According to PBEsol, Cl6GeTlY (P312) has a θD from elastic constants of 137.6 K.